DFT results

formula & system & functional & remark & result \\
\hline
an adatom of Ti on free-standing monolayer PdSe2 (pentagonal) & - & rev-vdW-DF2 & - & stable charge state at midgap Fermi level 0.00 e \\
*SiH₄ → *SiH₃ + *H on N(CH₃)₂*-precovered Mo(110), 4.5 N(CH₃)₂* nm⁻² & A = 1.12 nm² & harmonic transition-state theory on rev-vdW-DF2 & this method missed its lab check on clean surfaces' barriers; the layer rearranges into a higher form than its reference, and a lower one may exist & log10(k_rev/s⁻¹) at 300 °C, per site at unit coverages 1.3; log10 γ (reaction probability per gas-phase collision with the surface, no blocking by the layer, 300 °C) 0.0 \\